Relaxed structures from a DFT study of these cases:
- an O vacancy with added NH near the interface of amorphous HfO2 on amorphous Al2O3
- an O vacancy near the interface of amorphous HfO2 on amorphous Al2O3

They can include metastable forms and reference structures, such as a clean host or a free molecule. Learned potentials proposed many of the starting structures, and made any amorphous part.

A periodic cell (Al52HHf40NO157, charge +2), relaxed in r2SCAN:
251
Lattice="11 0 0 0 11 0 0 0 23.3476" pbc="T T T"
Al 3.321 7.149 0.042
O 0.764 4.486 0.146
Hf 0.076 6.525 0.247
Hf 1.209 9.458 0.332
Hf 4.706 2.256 0.447
O 9.68 3.075 0.508
O 3.779 5.438 0.549
O 2.45 0.124 0.584
O 7.109 7.228 0.648
Hf 8.185 1.827 0.806
Hf 4.505 9.983 1.027
O 10.071 8.209 1.144
Hf 8.078 8.913 1.065
O 1.784 7.588 1.198
O 4.415 7.823 1.369
O 8.593 10.96 1.469
O 7.505 4.958 1.587
O 0.965 1.889 1.667
Hf 5.407 5.787 1.808
O 6.325 9.791 1.79
O 5.092 3.722 1.947
O 4.442 1.097 2.032
O 10.213 5.623 2.028
Hf 0.054 3.716 2.11
O 0.918 9.828 2.359
O 7.107 1.763 2.659
Hf 2.329 0.678 2.752
O 3.494 9.898 2.824
O 1.701 4.359 2.902
Hf 2.933 7.963 3.125
Hf 10.701 8.287 3.124
O 8.453 9.008 3.15
Hf 8.466 5.255 3.328
Hf 7.383 10.86 3.323
O 3.98 6.279 3.37
O 9.54 3.456 3.518
O 6.619 6.458 3.48
O 1.226 7.122 3.645
Hf 5.27 2.58 3.657
O 3.422 1.829 4.097
O 9.447 6.962 4.174
O 7.069 3.974 4.328
O 1.215 0.829 4.414
O 8.929 0.497 4.486
O 4.479 4.195 4.538
Hf 2.562 5.085 4.461
Hf 7.477 7.947 4.712
O 6.347 9.736 4.704
Hf 8.363 2.463 4.999
O 10.786 9.11 4.958
O 6.418 1.569 5.194
O 3.155 8.217 5.258
Hf 5.747 5.553 5.439
Hf 10.735 0.069 5.454
O 1.812 3.518 5.503
O 7.795 6.031 5.667
O 5.754 7.564 5.831
O 1.323 6.072 5.911
O 4.138 0.251 6.046
Hf 2.575 1.623 6.037
Hf 4.668 9.319 6.026
O 10.243 2.025 6.118
O 10.075 5.118 6.141
Hf 10.432 7.212 6.112
O 8.579 8.593 6.243
O 3.874 5.626 6.553
O 1.394 0.025 6.806
O 4.248 2.777 6.781
O 8.135 3.156 6.868
Hf 0.707 4.237 7.019
Hf 5.598 1.3 7.241
Hf 2.604 7.123 7.218
O 0.838 8.215 7.31
O 6.296 5.002 7.35
Hf 8.375 5.083 7.392
O 9.879 10.64 7.41
O 7.676 0.851 7.621
Hf 7.901 9.86 7.598
O 5.858 10.13 7.63
O 1.598 2.502 7.801
O 9.511 6.876 7.918
O 3.675 8.757 7.867
Hf 9.442 1.774 8.021
Hf 4.61 4.237 8.155
O 1.664 5.52 8.33
O 10.097 3.846 8.373
Hf 0.667 9.99 8.365
O 3.88 0.892 8.603
O 5.863 2.714 8.867
O 0.032 0.85 9.348
O 4.197 5.946 9.373
O 8.39 9.29 9.386
O 8.249 5.572 9.544
Hf 4.301 10.095 9.455
Hf 2.173 1.758 9.627
O 3.328 3.525 9.589
O 2.129 10.422 9.732
O 8.932 2.155 9.95
Hf 9.474 7.447 9.878
O 0.05 8.706 9.92
O 5.763 8.558 9.993
Hf 2.336 5.272 10.221
O 5.893 0.105 10.369
Hf 9.669 4.024 10.369
O 2.306 7.338 10.353
O 1.006 3.738 10.481
H 6.838 4.644 10.691
Hf 5.45 2.184 10.834
N 7.828 4.852 10.79
O 10.498 5.995 10.929
Hf 4.444 7.348 10.85
Hf 7.21 9.7 11.073
O 3.634 1.443 11.201
Hf 10.186 0.917 11.292
O 3.669 9.205 11.286
Hf 1.551 9.018 11.402
O 5.172 3.976 11.543
O 8.332 7.849 11.469
O 1.223 1.476 11.65
O 8.303 0.265 11.767
O 10.156 2.915 12.034
O 10.944 10.156 12.087
Al 0.922 3.244 12.203
O 3.365 5.862 12.167
O 5.864 6.687 12.192
O 6.475 1.939 12.64
Al 2.727 1.207 12.733
Al 10.684 6.206 12.686
Al 5.127 5.177 12.779
O 0.971 7.483 12.844
Al 7.414 7.269 12.903
O 6.862 9.106 12.986
O 0.778 4.856 13.06
O 2.099 10.419 13.22
Al 8.083 1.311 13.304
O 2.269 2.922 13.364
O 8.982 6.05 13.379
Al 2.452 6.664 13.55
O 9.862 0.846 13.605
O 4.212 0.633 13.655
O 6.548 4.535 13.878
Al 0.308 10.693 13.858
O 3.476 8.099 13.976
Al 5.632 1.505 14.147
O 8.621 2.837 14.229
Al 8.268 4.551 14.167
Al 3.576 9.977 14.251
O 4.511 5.657 14.459
O 7.032 0.448 14.557
Al 1.579 4.083 14.686
O 6.782 7.26 14.722
Al 6.823 9.682 14.655
O 0.877 1.194 14.891
Al 10.229 2.144 14.893
Al 4.878 7.454 14.96
O 2.031 5.825 15.08
O 5.149 9.415 15.227
O 10.772 9.65 15.185
O 10.85 3.839 15.298
Al 5.494 4.457 15.306
O 5.284 2.67 15.491
O 8.186 9.168 15.665
O 3.097 10.782 15.784
O 8.412 5.182 15.859
Al 8.181 7.331 15.935
Al 2.207 1.319 16.04
O 2.424 3.173 15.996
O 9.976 7.067 16.131
O 9.633 1.224 16.287
Al 10.274 5.189 16.439
Al 9.302 10.412 16.37
Al 0.061 8.451 16.469
O 4.284 7.202 16.619
Al 2.349 6.256 16.821
O 5.89 4.866 16.98
Al 4.311 10.257 17.037
O 1.631 7.915 17.135
Al 5.562 2.275 17.271
O 0.757 5.507 17.344
O 7.278 2.834 17.436
Al 7.674 4.671 17.432
O 5.39 0.589 17.523
O 7.351 7.101 17.502
Al 8.571 1.657 17.598
O 10.358 9.675 17.617
O 8.044 10.988 17.64
O 2.549 1.512 17.745
Al 2.571 3.349 17.791
Al 5.585 7.521 17.785
O 3.213 5.122 17.925
O 9.603 4.393 17.952
O 5.491 9.23 17.954
O 2.943 10.041 18.218
O 4.442 3.103 18.452
Al 4.911 4.917 18.523
Al 6.758 10.305 18.621
Al 2.099 8.628 18.699
O 1.177 3.502 18.928
Al 0.203 5.017 19.02
O 9.192 2.051 19.171
O 7.65 5.128 19.159
O 5.308 6.543 19.191
Al 10.688 10.352 19.228
Al 2.686 0.482 19.268
Al 7.997 7.007 19.301
O 0.853 0.617 19.526
O 9.712 6.939 19.523
O 7.576 8.889 19.462
Al 8.848 3.835 19.638
O 0.681 8.979 19.691
O 1.12 6.244 19.97
O 3.064 7.899 19.952
O 6.702 0.427 20.108
Al 0.984 2.279 20.194
O 2.739 1.969 20.306
O 5.357 4.41 20.31
Al 3.97 3.178 20.436
O 9.457 10.754 20.398
Al 8.278 1.252 20.538
Al 0.008 7.551 20.472
O 3.785 10.63 20.547
O 10.311 4.23 20.553
Al 2.696 6.295 20.796
O 7.857 3.022 20.889
Al 5.739 6.091 21.003
O 7.261 7.015 21.025
O 2.982 4.514 21.142
Al 7.247 8.765 21.181
Al 3.986 8.874 21.152
Al 5.291 0.285 21.278
O 5.07 2.225 21.463
O 5.661 9.377 21.56
Al 6.397 3.476 21.662
O 4.331 6.957 21.737
O 0.483 2.387 21.912
Al 9.573 10.615 22.142
O 0.111 8.083 22.188
O 8.508 0.999 22.321
Al 10.403 3.854 22.345
O 6.412 5.092 22.43
O 8.405 9.298 22.43
O 1.953 6.331 22.451
O 9.469 5.539 22.724
O 3.126 8.956 22.796
Al 2.523 4.542 22.921
O 0.119 10.943 22.89
O 5.172 0.361 23.063
Al 1.355 1.513 23.279
O 6.636 2.707 23.317
O 2.834 2.771 23.252
Al 7.804 5.726 23.326

A periodic cell (Al52HHf40NO157, charge +1, net moment 1 μB), relaxed in r2SCAN:
251
Lattice="11 0 0 0 11 0 0 0 23.3476" pbc="T T T"
Al 7.775 5.743 0.004
Al 3.305 7.162 0.035
O 0.733 4.521 0.151
Hf 0.044 6.57 0.223
Hf 1.182 9.504 0.342
Hf 4.676 2.285 0.444
O 2.401 0.179 0.547
O 9.644 3.104 0.514
O 3.747 5.453 0.548
O 7.115 7.263 0.653
Hf 8.162 1.841 0.78
Hf 8.067 8.956 1.03
Hf 4.507 9.993 0.983
O 10.062 8.264 1.12
O 1.718 7.609 1.207
O 4.41 7.826 1.352
O 8.59 10.995 1.48
O 7.467 4.984 1.606
O 0.949 1.946 1.667
O 6.322 9.825 1.768
Hf 5.36 5.828 1.852
O 4.411 1.133 2.016
O 5.056 3.756 1.967
O 10.184 5.682 2.031
Hf 0.04 3.781 2.134
O 0.868 9.87 2.364
O 7.068 1.776 2.646
Hf 2.319 0.726 2.732
O 3.424 9.938 2.674
O 1.642 4.424 3
Hf 2.879 8.014 3.101
Hf 10.648 8.321 3.121
O 8.451 9.03 3.139
Hf 8.43 5.295 3.343
Hf 7.392 10.885 3.321
O 3.906 6.306 3.358
O 9.527 3.506 3.541
O 6.582 6.477 3.501
Hf 5.276 2.635 3.666
O 1.163 7.173 3.765
O 3.44 1.857 4.099
O 9.421 6.996 4.205
O 7.059 3.996 4.345
O 1.218 0.879 4.416
O 8.926 0.563 4.511
Hf 2.572 5.148 4.545
O 4.478 4.248 4.589
Hf 7.462 7.975 4.733
O 6.316 9.763 4.665
Hf 8.359 2.526 5.047
O 3.201 8.513 5.006
O 10.77 9.159 4.976
O 6.431 1.622 5.238
Hf 10.734 0.118 5.462
O 1.84 3.535 5.526
Hf 5.731 5.577 5.562
O 7.757 6.063 5.702
O 5.72 7.584 5.845
Hf 2.598 1.638 6.03
Hf 4.646 9.331 6.009
O 4.174 0.302 6.059
O 10.114 5.153 6.111
O 1.429 6.086 6.1
Hf 10.632 7.221 6.061
O 10.262 2.083 6.203
O 8.505 8.694 6.234
O 3.866 5.666 6.678
O 1.412 0.053 6.8
O 4.258 2.825 6.868
O 8.139 3.234 6.898
Hf 0.682 4.202 7.026
Hf 5.621 1.328 7.25
Hf 8.425 5.175 7.421
O 0.969 8.231 7.366
O 9.898 10.682 7.394
O 6.299 5.024 7.46
Hf 7.922 9.942 7.605
O 5.884 10.19 7.645
O 7.704 0.945 7.713
Hf 2.63 6.984 7.724
O 1.622 2.497 7.818
O 9.606 6.993 7.819
O 3.75 8.722 7.884
Hf 9.46 1.866 8.1
Hf 4.648 4.207 8.301
Hf 0.667 9.996 8.34
O 10.088 3.877 8.39
O 1.475 5.41 8.497
O 3.911 0.861 8.585
O 5.849 2.681 8.961
O 0.006 0.873 9.332
O 4.083 5.971 9.297
O 8.447 9.37 9.379
Hf 4.369 10.059 9.429
O 8.363 5.552 9.504
Hf 2.285 1.694 9.567
O 3.145 3.599 9.721
O 2.16 10.406 9.695
Hf 9.45 7.478 9.802
O 0.022 8.79 9.949
O 5.815 8.526 9.982
O 2.295 7.346 10.091
O 9.008 2.329 10.166
O 5.984 0.076 10.338
Hf 9.585 4.269 10.396
Hf 2.135 5.253 10.384
O 0.636 3.815 10.674
Hf 4.507 7.286 10.808
Hf 5.627 2.122 10.961
O 10.522 6.163 10.957
Hf 7.272 9.702 11.076
O 3.791 1.415 11.182
O 3.691 9.102 11.217
Hf 10.285 0.896 11.277
O 8.22 7.832 11.322
Hf 1.579 9.031 11.366
O 1.385 1.505 11.473
O 5.288 3.959 11.499
O 8.451 0.211 11.895
O 3.376 5.87 12.098
O 5.945 6.63 12.177
O 10.98 10.227 12.155
Al 0.903 3.133 12.307
N 8.927 4.391 12.529
Al 2.799 1.18 12.674
Al 10.694 6.376 12.742
O 1.133 7.466 12.698
O 6.545 1.793 12.767
O 10.437 2.233 12.807
Al 5.197 5.129 12.766
H 9.866 4.256 12.934
Al 7.477 7.355 12.9
O 6.901 9.13 12.989
O 0.736 4.872 13.055
O 2.185 10.4 13.097
O 2.303 2.906 13.367
Al 8.097 0.969 13.535
O 9.092 6.699 13.521
Al 2.526 6.65 13.554
O 4.216 0.617 13.668
O 3.516 8.088 13.931
O 6.41 4.372 13.963
Al 0.357 10.496 13.954
Al 8.106 4.14 14.2
Al 3.561 9.956 14.245
Al 5.625 1.426 14.256
O 9.579 0.153 14.395
O 4.455 5.644 14.401
O 8.506 2.47 14.481
O 6.896 0.275 14.718
Al 1.537 4.084 14.691
O 6.711 7.33 14.724
Al 6.797 9.495 14.734
O 0.885 1.06 14.837
Al 10.255 2 14.892
O 0.399 9.107 14.938
Al 4.846 7.434 14.963
O 2.016 5.817 15.069
O 10.813 3.779 15.239
Al 5.321 4.395 15.349
O 5.091 9.364 15.268
O 5.209 2.599 15.579
O 8.379 5.076 15.744
O 8.256 9.097 15.677
Al 8.254 7.25 15.81
O 3.104 10.78 15.779
Al 2.179 1.285 16.028
O 2.37 3.149 15.988
O 9.982 6.959 16.224
Al 9.218 10.589 16.221
Al 10.249 5.105 16.405
Al 0.09 8.36 16.431
O 9.876 1.381 16.535
O 4.256 7.137 16.605
Al 2.319 6.209 16.834
O 5.817 4.854 16.976
Al 4.305 10.213 17.018
O 1.616 7.815 17.217
Al 5.559 2.242 17.349
O 0.755 5.381 17.312
Al 7.625 4.752 17.406
O 7.366 6.974 17.422
O 10.391 9.771 17.371
O 7.252 2.868 17.49
O 8.024 0.092 17.561
O 5.373 0.546 17.596
Al 8.624 1.766 17.632
O 2.524 1.503 17.735
Al 5.597 7.467 17.727
Al 2.494 3.334 17.792
O 9.532 4.412 17.941
O 3.185 5.078 17.935
O 5.521 9.182 17.885
O 2.941 10.019 18.211
O 4.419 3.079 18.498
Al 4.878 4.901 18.543
Al 6.739 10.345 18.537
Al 2.068 8.623 18.699
O 1.116 3.482 18.951
Al 0.153 5.013 19.013
Al 10.628 10.376 19.065
O 9.197 2.098 19.234
O 7.584 5.143 19.168
O 5.27 6.552 19.166
Al 2.662 0.471 19.253
Al 7.977 7.01 19.259
O 7.574 8.909 19.38
O 0.825 0.589 19.497
O 9.684 6.918 19.494
O 0.579 8.982 19.574
Al 8.784 3.87 19.651
O 1.089 6.25 19.946
O 2.995 7.931 19.996
O 6.689 0.426 20.089
Al 0.93 2.24 20.187
O 2.691 1.955 20.313
O 5.298 4.439 20.331
O 9.431 10.757 20.314
Al 3.914 3.18 20.435
Al 10.971 7.567 20.427
Al 8.246 1.274 20.53
O 3.764 10.637 20.538
O 10.245 4.285 20.563
Al 2.653 6.308 20.793
O 7.793 3.034 20.888
Al 5.722 6.123 20.985
O 7.229 7.065 20.975
O 2.929 4.526 21.139
Al 7.233 8.813 21.109
Al 3.965 8.889 21.158
Al 5.27 0.307 21.256
O 5.034 2.243 21.453
O 5.645 9.397 21.548
Al 6.347 3.511 21.659
O 4.31 6.975 21.731
O 0.438 2.413 21.905
O 0.08 8.105 22.142
Al 9.576 10.612 22.055
O 8.514 1.002 22.297
Al 10.365 3.887 22.345
O 6.408 5.132 22.411
O 1.927 6.362 22.449
O 8.383 9.324 22.385
O 9.433 5.567 22.737
O 3.107 8.974 22.807
Al 2.49 4.57 22.919
O 0.087 10.952 22.858
O 5.157 0.397 23.042
O 2.804 2.805 23.247
Al 1.324 1.559 23.271
O 6.604 2.738 23.315

A periodic cell (Al52HHf40NO157), relaxed in r2SCAN:
251
Lattice="11 0 0 0 11 0 0 0 23.3476" pbc="T T T"
Al 7.783 5.736 0.001
Al 3.321 7.144 0.028
O 0.744 4.506 0.153
Hf 0.057 6.553 0.225
Hf 1.187 9.482 0.344
O 2.404 0.159 0.549
Hf 4.688 2.282 0.451
O 9.652 3.089 0.512
O 3.76 5.435 0.544
O 7.131 7.256 0.65
Hf 8.167 1.829 0.783
Hf 8.079 8.945 1.03
Hf 4.51 9.981 0.973
O 10.075 8.25 1.125
O 1.737 7.588 1.193
O 4.42 7.81 1.35
O 8.595 10.985 1.482
O 7.47 4.975 1.604
O 0.956 1.933 1.671
O 6.325 9.815 1.758
Hf 5.355 5.817 1.87
O 4.407 1.133 2.02
O 5.06 3.749 1.978
O 10.192 5.672 2.036
Hf 0.043 3.769 2.142
O 0.884 9.829 2.372
O 7.062 1.761 2.649
Hf 2.319 0.71 2.742
O 3.437 9.93 2.665
O 1.637 4.41 3.016
Hf 2.878 8.008 3.094
Hf 10.646 8.285 3.136
O 8.439 9.008 3.143
Hf 8.42 5.277 3.345
Hf 7.382 10.867 3.324
O 3.897 6.297 3.363
O 9.521 3.49 3.539
O 6.582 6.465 3.505
Hf 5.262 2.627 3.685
O 1.173 7.142 3.747
O 3.425 1.848 4.109
O 9.404 6.971 4.216
O 7.056 3.989 4.348
O 1.198 0.867 4.412
O 8.905 0.543 4.518
O 4.465 4.244 4.605
Hf 2.549 5.158 4.57
Hf 7.439 7.957 4.744
O 6.309 9.753 4.677
O 3.183 8.531 4.991
O 10.762 9.139 4.976
Hf 8.341 2.51 5.056
O 6.406 1.62 5.248
Hf 10.72 0.103 5.471
O 1.816 3.538 5.537
Hf 5.705 5.565 5.609
O 7.722 6.062 5.748
O 5.687 7.578 5.845
Hf 2.572 1.641 6.048
Hf 4.616 9.33 6.028
O 4.149 0.302 6.076
O 10.075 5.147 6.135
O 1.387 6.092 6.114
Hf 10.572 7.217 6.102
O 10.228 2.067 6.199
O 8.507 8.674 6.236
O 3.827 5.665 6.688
O 1.383 0.05 6.799
O 4.223 2.826 6.895
O 8.098 3.216 6.902
Hf 0.648 4.197 7.046
Hf 5.587 1.327 7.284
O 0.918 8.226 7.393
O 9.87 10.675 7.402
O 6.255 5.008 7.5
Hf 8.391 5.145 7.466
Hf 7.897 9.93 7.603
O 7.67 0.933 7.737
O 5.86 10.179 7.651
O 1.598 2.49 7.824
Hf 2.585 6.978 7.764
O 9.555 6.972 7.846
O 3.706 8.73 7.888
Hf 9.433 1.854 8.112
O 10.053 3.853 8.39
Hf 4.58 4.21 8.351
Hf 0.649 10.004 8.365
O 1.445 5.388 8.509
O 3.88 0.859 8.606
O 5.799 2.682 8.987
O 10.98 0.88 9.337
O 4.046 6.007 9.29
O 8.385 9.324 9.37
O 8.338 5.517 9.545
Hf 4.316 10.048 9.458
Hf 2.254 1.722 9.601
O 2.128 10.409 9.708
O 3.07 3.637 9.776
Hf 9.434 7.445 9.823
O 5.76 8.527 10.023
O 10.954 8.824 9.955
O 2.211 7.357 10.064
O 8.954 2.294 10.166
O 5.954 0.074 10.344
Hf 9.552 4.213 10.465
Hf 1.965 5.3 10.458
O 0.572 3.734 10.677
Hf 4.44 7.264 10.836
O 10.625 6.142 10.852
Hf 5.604 2.109 10.983
Hf 7.234 9.691 11.071
O 3.769 1.415 11.201
O 3.616 9.075 11.227
Hf 10.259 0.887 11.29
O 8.222 7.799 11.369
Hf 1.489 8.99 11.402
O 1.362 1.478 11.489
O 5.288 3.967 11.501
O 8.421 0.192 11.899
H 8.207 5.265 12.148
O 3.288 5.907 12.088
O 5.92 6.639 12.188
O 10.936 10.222 12.173
Al 0.861 3.125 12.337
N 9.007 4.707 12.476
Al 2.765 1.16 12.687
Al 10.422 6.173 12.736
O 0.937 7.442 12.679
O 6.516 1.767 12.781
O 10.414 2.208 12.813
Al 5.265 5.108 12.79
O 0.809 4.892 13.015
Al 7.404 7.436 12.954
O 6.822 9.174 12.986
O 2.145 10.377 13.098
O 2.283 2.876 13.373
Al 2.321 6.633 13.507
Al 8.078 0.937 13.552
O 4.176 0.592 13.683
O 8.987 6.986 13.752
O 6.551 4.393 13.925
O 3.407 8.029 13.933
Al 0.336 10.485 13.964
Al 8.28 4.138 14.109
Al 5.6 1.38 14.261
Al 3.496 9.919 14.253
O 9.568 0.128 14.403
O 4.516 5.558 14.402
O 8.521 2.453 14.45
O 6.873 0.244 14.738
Al 1.578 4.063 14.684
O 6.619 7.389 14.739
O 0.88 1.051 14.83
Al 6.745 9.454 14.769
Al 10.259 1.988 14.87
Al 4.763 7.371 14.928
O 0.438 9.124 14.978
O 2.043 5.791 15.073
O 10.839 3.777 15.207
Al 5.463 4.367 15.318
O 5.01 9.353 15.25
O 5.258 2.59 15.563
Al 8.385 7.227 15.602
O 8.463 5.059 15.705
O 8.247 9.091 15.675
O 3.064 10.761 15.79
Al 2.161 1.269 16.037
O 2.378 3.122 15.993
O 10.056 6.942 16.247
Al 9.218 10.565 16.219
Al 10.303 5.098 16.401
O 9.892 1.377 16.523
Al 0.124 8.353 16.453
O 4.242 7.094 16.596
Al 2.377 6.195 16.831
O 5.86 4.857 16.958
Al 4.314 10.181 16.982
O 1.646 7.793 17.233
Al 5.6 2.224 17.336
O 0.815 5.339 17.313
Al 7.676 4.833 17.378
O 7.439 6.914 17.366
O 10.398 9.761 17.386
O 7.282 2.878 17.485
O 8.036 0.094 17.557
O 5.381 0.524 17.577
Al 8.642 1.767 17.617
Al 5.66 7.421 17.649
O 2.531 1.49 17.743
Al 2.512 3.325 17.788
O 5.566 9.145 17.806
O 9.576 4.428 17.947
O 3.219 5.058 17.96
O 2.982 9.997 18.216
O 4.46 3.057 18.488
Al 4.923 4.884 18.525
Al 6.744 10.329 18.506
Al 2.1 8.607 18.703
O 1.142 3.46 18.965
Al 0.182 4.987 19.006
O 5.326 6.548 19.128
Al 10.648 10.361 19.071
Al 2.689 0.454 19.249
O 9.217 2.087 19.224
O 7.611 5.14 19.166
Al 7.995 7.012 19.229
O 7.574 8.904 19.361
O 0.851 0.568 19.51
O 9.694 6.945 19.509
Al 8.798 3.862 19.634
O 0.613 8.973 19.582
O 1.1 6.232 19.948
O 3.019 7.906 19.998
O 6.698 0.409 20.078
Al 0.961 2.217 20.194
O 2.721 1.935 20.315
O 5.314 4.437 20.318
O 9.447 10.746 20.316
Al 3.94 3.168 20.416
Al 10.994 7.559 20.429
Al 8.256 1.263 20.515
O 3.785 10.617 20.54
O 10.256 4.272 20.564
Al 2.672 6.282 20.784
O 7.803 3.021 20.873
Al 5.753 6.119 20.959
O 7.252 7.065 20.964
O 2.948 4.503 21.139
Al 7.253 8.808 21.095
Al 3.989 8.869 21.157
Al 5.287 0.298 21.254
O 5.054 2.237 21.448
O 5.666 9.387 21.556
Al 6.364 3.503 21.651
O 4.336 6.957 21.724
O 0.455 2.397 21.907
O 0.103 8.093 22.149
Al 9.581 10.61 22.058
O 8.515 0.997 22.293
Al 10.375 3.873 22.341
O 6.433 5.124 22.391
O 1.945 6.341 22.441
O 8.397 9.316 22.383
O 9.445 5.554 22.742
O 3.123 8.958 22.803
Al 2.502 4.552 22.914
O 0.09 10.939 22.87
O 5.162 0.395 23.043
Al 1.333 1.543 23.278
O 6.614 2.736 23.315
O 2.814 2.789 23.253
